DFT results

Q: What does r²SCAN give for neutral interstitial H in monoclinic Pd6B (C2/c, no. 15) (42 atoms per supercell)?
A: The max. displacement of host atoms is 0.046 Å.

Q: What does r²SCAN give for a neutral native Sn interstitial in cubic Pd3Sn2S2 (I2_13, no. 199) (28 atoms per supercell)?
A: The max. displacement of host atoms is 2.437 Å.

Q: What does r²SCAN give for a neutral Cd interstitial in Cd3HgSe3Te (P3m1) (32-atom cell)?
A: The max. displacement of host atoms is 2.811 Å.

Task: estimate the r²SCAN result for a neutral native Ga interstitial in rhombohedral In2GaAl4As7 (R3m, no. 160) (42 atoms per supercell).
Answer: max. displacement of host atoms 0.375 Å

Q: What does r²SCAN give for a neutral native Ti interstitial in cubic Ba2ZrTiO6 (Fm-3m, no. 225) (30 atoms per supercell)?
A: The max. displacement of host atoms is 0.915 Å.

Q: What does r2SCAN+rVV10 give for a neutral H interstitial in Pt4S4Se3Te (P3m1) (36-atom cell)?
A: The max. displacement of host atoms is 0.241 Å.

Q: What does r²SCAN give for neutral interstitial O in monoclinic TlCuBiCl6 (C2, no. 5) (27 atoms per supercell)?
A: The max. displacement of host atoms is 1.502 Å.

Q: What does r²SCAN give for neutral interstitial C in tetragonal ZrIr2Cu (P4/mmm, no. 123) (32 atoms per supercell)?
A: The max. displacement of host atoms is 0.145 Å.